Formula, System, Method, Remark, Result
ionization of the monoanion [Ru(SO₄)₂(H₂O)₄]⁻ to the dianion [Ru(SO₄)₂(OH)(H₂O)₃]²⁻ and H⁺ in aqueous media, "ligand, in any protonation state: sulfate", ωB97M-V/SMD//B3LYP-D4 with no outer waters and a literature proton hydration energy, this method missed its lab check; the method's mean absolute error on like measurements is 4.1 log units, −log Ka at 25 °C 1.8; standard Gibbs free energy of reaction at 25 °C 10.5 kJ mol⁻¹
aqueous-phase conversion of [Sn(C₆H₅O₂)(H₂O)₂]⁺ to [Sn(C₆H₄O₂)(H₂O)₂] with release of H⁺, "ligand, in any protonation state: catecholate", PBE0-D3(BJ)/SMD//B3LYP-D4 with 12 explicit outer waters, the same calculation in ωB97M-V/SMD missed its lab check; the method's mean absolute error on like measurements is 2.2 log units, −log Ka at 25 °C 1.0
acid ionization of [B(C₃H₃O₄)(OH)₂(H₂O)] to [B(C₃H₂O₄)(OH)₂]⁻ and H⁺ with loss of H₂O in aqueous solution, "ligand, in any protonation state: malonate", ωB97M-V/SMD//B3LYP-D4 with no outer waters and a literature proton hydration energy, this method missed its lab check; the method's mean absolute error on like measurements is 4.1 log units, −log Ka at 25 °C -7.8; standard Gibbs free energy of reaction at 25 °C -44.6 kJ mol⁻¹
acid–base equilibrium [Pt(C₃H₄N₂)(H₂O)₃]²⁺ ⇌ H⁺ + [Pt(C₃H₄N₂)(OH)(H₂O)₂]⁺ in aqueous medium, "ligand, in any protonation state: imidazole", r2SCAN-D4/SMD//B3LYP-D4 with no outer waters and a literature proton hydration energy, the same calculation in ωB97M-V/SMD missed its lab check; the method's mean absolute error on like measurements is 4.0 log units, −log Ka at 25 °C -2.2
acid ionization [WO₂(H₃SiO₄)₂(H₂O)₂](aq) ⇌ H⁺(aq) + [WO₂(H₃SiO₄)₂(OH)(H₂O)]⁻(aq), "ligand, in any protonation state: silicate", r2SCAN-D4/SMD//B3LYP-D4 with 12 explicit outer waters, the same calculation in ωB97M-V/SMD missed its lab check; the method's mean absolute error on like measurements is 2.6 log units, −log Ka at 25 °C 3.1
H⁺ release from [Sc(C₆H₅O₂)(H₂O)₆]²⁺ yielding [Sc(C₆H₄O₂)(H₂O)₄]⁺ + 2 H₂O in water, "ligand, in any protonation state: catecholate", ωB97M-V/SMD//B3LYP-D4 with 12 explicit outer waters, this method missed its lab check; the method's mean absolute error on like measurements is 1.6 log units, −log Ka at 25 °C -2.8; standard Gibbs free energy of reaction at 25 °C -15.8 kJ mol⁻¹
acid ionization [Au(C₃H₃O₄)(H₂O)](aq) ⇌ H⁺(aq) + [Au(C₃H₃O₄)(OH)]⁻(aq), "ligand, in any protonation state: malonate", LC-ωPBE-D3(BJ)/SMD//B3LYP-D4 with no outer waters and a literature proton hydration energy, the same calculation in ωB97M-V/SMD missed its lab check; the method's mean absolute error on like measurements is 4.1 log units, −log Ka at 25 °C 6.2
aqueous dissociation step [CeF₅(H₂O)₂]⁻ = [CeF₅(OH)]²⁻ + H₂O + H⁺, -, PBE0-D3(BJ)/SMD//B3LYP-D4 with no outer waters and a literature proton hydration energy, the same calculation in ωB97M-V/SMD missed its lab check; the method's mean absolute error on like measurements is 4.1 log units, −log Ka at 25 °C 9.0
acid ionization [WO₂(C₂H₄O₂)₂(OH)₂](aq) ⇌ H⁺(aq) + [WO₂(C₂H₃O₂)₂(OH)(H₂O)]⁻(aq), "ligand, in any protonation state: acetate", LC-ωPBE-D3(BJ)/SMD//B3LYP-D4 with no outer waters and a literature proton hydration energy, the same calculation in ωB97M-V/SMD missed its lab check; the method's mean absolute error on like measurements is 4.1 log units, −log Ka at 25 °C 2.1
acid ionization [Sn(C₂H₄NO₂)(OH)₃(H₂O)](aq) ⇌ H⁺(aq) + [Sn(C₂H₄NO₂)(OH)₄]⁻(aq), "ligand, in any protonation state: glycinate", ωB97M-V/SMD//B3LYP-D4 with 12 explicit outer waters plus a DLPNO-CCSD(T) correction found without them, the same calculation in ωB97M-V/SMD missed its lab check; the method's mean absolute error on like measurements is 1.9 log units, −log Ka at 25 °C 4.4
acid–base equilibrium [Sc(C₂HO₄)(H₂O)₅]²⁺ ⇌ H⁺ + [Sc(C₂O₄)(H₂O)₅]⁺ in aqueous medium, "ligand, in any protonation state: oxalate", ωB97M-V/SMD//B3LYP-D4 with no outer waters and a literature proton hydration energy, this method missed its lab check; the method's mean absolute error on like measurements is 4.1 log units, −log Ka at 25 °C -6.1; standard Gibbs free energy of reaction at 25 °C -34.6 kJ mol⁻¹
the aqueous equilibrium [Fe(C2H5O7P2)(H2O)4]⁻ ⇌ [Fe(C2H4O7P2)(H2O)4]²⁻ + H⁺, "ligand, in any protonation state: 1-hydroxyethane-1,1-diphosphonate", r2SCAN-D4/SMD//B3LYP-D4 with no outer waters and a literature proton hydration energy, the same calculation in ωB97M-V/SMD missed its lab check; the method's mean absolute error on like measurements is 4.0 log units, −log Ka at 25 °C 10.2